{"formula": "ordered AgGaSe0.5S1.5", "sg": "C2", "xc": "DFT (r2SCAN)", "magnetic moment [μB per atom]": 0.00}
{"formula": "Cr5MoO24Sc4", "sg": "P21212", "xc": "r2SCAN+rVV10", "magnetic moment [μB per atom]": 0.00}
{"formula": "rock-salt GeS", "sg": "Fm-3m", "xc": "r2SCAN+D4", "magnetic moment [μB per atom]": 0.00}
{"formula": "Ag", "sg": "Immm", "xc": "r2SCAN+rVV10", "magnetic moment [μB per atom]": 0.00}
{"formula": "BiSb2Te4", "sg": "R-3m", "xc": "r2SCAN+rVV10", "magnetic moment [μB per atom]": 0.00}
{"formula": "HfSnSe4", "sg": "P2/m", "xc": "r2SCAN+rVV10", "magnetic moment [μB per atom]": 0.00}
{"formula": "Ca36FN11Te18", "sg": "C2", "xc": "HSEsol", "magnetic moment [μB per atom]": 0.00}
{"formula": "Ho2SrTe4", "sg": "R-3m", "xc": "r2SCAN+rVV10", "remark": "4f moments left out", "magnetic moment [μB per atom]": 0.00}